Compound  Theory  Stretched C-H bond length in the TS geometry (bond breaking) [Å]  Magnitude of the TS imaginary frequency with the slab atoms held fixed [cm-1]  Q_ads^TS (Bader, net) [e]  Zero-point energy correction to the forward activation energy [eV]
the reaction CH3CHC(O)CHC* → CH3CC(O)CHC* + H* on Ru(0001)  rev-vdW-DF2  1.68  784  -1.12  -0.17